r²SCAN+D3(BJ) gives a sheet of Sn3TeSe8 [R-3m] (1 layer) a CBM depth below vacuum of 5.17 eV.
r²SCAN+D3(BJ)-ATM predicts that a (110)-oriented tetragonal CuRuNb surface [I4mm, No. 107] (11.4 Å thick layer) has a mean density of states in a window of roughly ±0.2 eV centred on EF of 0.587 states/eV per atom.
rVV10 predicts that a sheet of monoclinic CrTa2Se6 [C2/m, No. 12] (layer number N = 1) has a mean nearest-neighbour (NN) spacing of 2.554 Å, a z_max − z_min of the atomic positions of 3.215 Å, an a of 3.562 Å and a lattice constant b of 18.41 Å.
DFT-r2SCAN predicts that a (010)-oriented orthorhombic CrLaS3 surface [Pnma, No. 62] (3.8 Å thick layer) has a surface energy γ of 0.62 J/m^2.
DFT-HSE06 gives a (10-11)-oriented rhombohedral Al3Ga2 surface [R-3m, No. 166] (7.5 Å thick layer) (remark: doubtful) a mean density of states in a window of roughly ±0.2 eV centred on EF of 0.269 states/eV per atom.
DFT-r2SCAN predicts that V_Ga^0 (site 1 of 4) in monoclinic Ga4InAsSb4 [Cm, No. 8] (30-atom simulation cell, with respect to the elemental phases) (remark: doubtful) has a defect formation energy of 2.29 eV.
DFT (LDA) gives V_Co^0 in orthorhombic CoZrSi3 [Cmmm, No. 65] (50-atom simulation cell) a mean density of states in a window of roughly ±0.4 eV centred on EF of 0.314 states/eV per atom.
DFT-r2SCAN gives In substituting for Al (15-fold site) in Nb3CrAl2C2 [P3m1] (1 in 8) an a of 3.066 Å, a lattice parameter c of 13.62 Å, a ⟨dNN⟩ (dopant site, 15-fold coordination) of 3.055 Å and a relative change in mean atomic volume of 1.221 %.
DFT (LDA) gives Sn_Ga (site 1 of 2) in monoclinic barium gallate [Cc, No. 9] (on 1 of 8 sublattice sites) a computed largest gap near EF of 1.624 eV and a computed gap between the highest occupied and lowest unoccupied levels of 0.000 eV.
DFT-HSE06 predicts that a (100)-oriented orthorhombic PdLa2Ca surface [Pnma, No. 62] (11.1 Å thick layer) has a work function Φ of 2.69 eV.
DFT (LDA) gives Ga_Cd (site 1 of 6) in rhombohedral ZnCd6S2Se5 [R3m, No. 160] (on 1 of 24 sublattice sites) (remark: doubtful: it includes the strain energy of another functional's geometry) a substitution energy E_sub of 0.51 eV.
DFT-r2SCAN predicts that a (110) film of Sc5NiAg4 (about 9 Å thick (on the ordered crystal's own axes)) has a work function Φ of 3.50 eV.
GFN1-xTB (tight binding) gives monoclinic Bi4TeSeS [P21/m, No. 11] (remark: doubtful: it relaxed to a cell whose proportions differ from the given one's by over 8%) a formation energy referenced to the R-3m phases of Bi4Se2S and Bi4Te2S of 3.242 meV per atom.
DFT-r2SCAN predicts that BeZn3S4 [P-43m] has a computed largest gap near EF of 3.393 eV and a computed gap between the highest occupied and lowest unoccupied levels of 3.393 eV.
HSE06+D3 predicts that a sheet of Mg2NiBr6 [C2/m] (1 layer) has a computed band gap of 3.64 eV.
DFT-PBEsol predicts that orthorhombic Mo3TaTi [Fmm2, No. 42] has a bulk modulus B0 of 224 GPa.
DFT-HSE06 predicts that a (100)-oriented monoclinic Al8Mo3 surface [C2/m, No. 12] (9.0 Å thick layer) (remark: doubtful: it includes the strain energy of another functional's geometry) has a surface energy γ of 2.54 J/m^2.
DFT-r2SCAN predicts that Ti substituting for Cu in chalcopyrite CuGaTe2 [I-42d] (1 in 8) (remark: doubtful: the moment doesn't fit the electron count, so bands are partly filled on this k-mesh) has a net spin magnetic moment per cell of 2.185 μ_B and a maximum site-projected spin moment of 1.557 μ_B.
MS-PBEl predicts that Mg_Pt^0 (next to 4 Mg and 5 Sc) in orthorhombic Pt2Sc3Mg [Pmc21, No. 26] (24-atom simulation cell, with respect to the elemental phases) (remark: doubtful: it includes the strain energy of another functional's geometry) has a defect formation energy of 3.45 eV.
DFT-r2SCAN predicts that a (001)-oriented orthorhombic Au6La5Ca surface [Immm, No. 71] (15.7 Å thick layer) has a surface energy γ of 0.77 J/m^2.
DFT-HSE06 predicts that Pt substituting for Cd in Cu2CdGeTe4 [I-42m] (1 in 4) (remark: doubtful: it includes the strain energy of another functional's geometry) has a substitution energy E_sub of 1.49 eV.
DFT-PBEsol predicts that tetragonal Y2Ba2Ge2O [I4/mmm, No. 139] has a Voigt–Reuss–Hill shear modulus of 32.78 GPa, an E_Hill of 80.08 GPa, a C11 of 118.0 GPa, a C12 of 40.73 GPa, a C13 of 17.54 GPa and a C33 of 67.82 GPa.
DFT (LDA) predicts that Ir_Ge (site 1 of 2) in orthorhombic germanium(IV) sulfide [Fdd2, No. 43] (16.7% Ir doping) has a net spin magnetic moment per cell of 1 μ_B and a maximum site-projected spin moment of 0.376 μ_B.
PET-OMat-S (machine-learned potential) predicts that Cd_Zn (site 1 of 3) in tetragonal Zn5Pd4Rh [P4/mmm, No. 123] (on 1 of 20 sublattice sites) has a substitution energy E_sub of 0.61 eV.
DFT-PBEsol gives As_Si in hexagonal pentaniobium trisilicide (on 1 of 12 sublattice sites) a substitution energy E_sub of 0.05 eV.
SevenNet-l3i5 (machine-learned potential) predicts that monoclinic BiSnIn3 [P21/m, No. 11] has a Voigt–Reuss–Hill shear modulus of 3.38 GPa, an E_Hill of 9.78 GPa, a Poisson's ratio from the Hill-averaged bulk and shear moduli of 0.449, a vL (polycrystal) of 2.177 km s⁻¹, an aggregate shear-wave velocity VS of 0.665 km s⁻¹ and a ΘD (elastic) of 73.23 K.
DFT-r2SCAN gives Ba2ThCu2Se5 [C2/m] a mh* (harmonic average over directions) of 0.596 m₀.
DFT-PBEsol predicts that a (010)-oriented orthorhombic Al3Cu2CoZrSc2 surface [Amm2, No. 38] (22.6 Å thick layer) has a work function Φ of 3.41 eV.
r²SCAN+rVV10 predicts that Pb_Ag (5-fold site) in triclinic silver(I) dichromate [P-1, No. 2] (on 1 of 8 sublattice sites) has a substitution energy E_sub of -1.77 eV.
DFT-r2SCAN predicts that the (010) surface of Sc2Ni2Zn [Immm] (7.7 Å film) has a work function Φ of 3.85 eV.
DFT-r2SCAN gives V_Sn^0 in trigonal Sr6SiSn2 [P31m, No. 157] (27-atom simulation cell) a mean outward NN displacement Δr around the defect of 0.065 Å and a maximum displacement of a host atom from its unrelaxed position of 0.371 Å.
r²SCAN+SOC predicts that Si_i^0 in tetragonal NiPt3Ca2Si4 [P-4m2, No. 115] (30-atom simulation cell, with respect to the elemental phases) (remark: doubtful: it includes the strain energy of another functional's geometry) has a defect formation energy of 1.54 eV.